[r2SCAN+rVV10] monoclinic Hf₂ZrSe₅Te in Cm, No. 8 (remark: doubtful: it includes the strain energy of another functional's geometry): E_f = -1.46 eV per atom
[PET-OMAD-S (machine-learned potential)] rhombohedral Mo₂GaC in R3m, No. 160: E_f = -0.19 eV per atom
[BEEF-vdW] monoclinic RbKAs₂F₈ in C2, No. 5: E_f = -2.52 eV per atom
[SevenNet-0 (machine-learned potential)] monoclinic SrPbLaTaO₆ in Cm, No. 8: E_f = -2.75 eV per atom